DFT results

[r2SCAN+rVV10] I4/mmm Bi2O2Se(112) on P63/mmc BN(0001): work per unit area to separate the interface into two free surfaces = 0.351 J/m2, shortest film–substrate distance = 3.18 Å, interface dipole Δ = 0.317 eV
[r2SCAN+rVV10] P6/mmm YSi2(10-11) on P4/mbm V3B2(100): work per unit area to separate the interface into two free surfaces = 3.96 J/m2, shortest film–substrate distance = 2.03 Å, ΔΦ (YSi2 relative to V3B2) = -0.104 eV
[r2SCAN+rVV10 with HSE06 band edges] Cmc21 ZrGeTe4(010) on P-4m2 AlInP2(100) [zincblende (110)]: E_v(ZrGeTe4) - E_v(AlInP2) = 0.428 eV, E_c(ZrGeTe4) - E_c(AlInP2) = -1.12 eV
[r2SCAN+rVV10] monoclinic GdTaO4(001)/tetragonal Cu2ZnSnS4(001) interface, fit 3: work per unit area to separate the interface into two free surfaces = 0.970 J/m2, shortest film–substrate distance = 2.02 Å, interface dipole Δ = -0.104 eV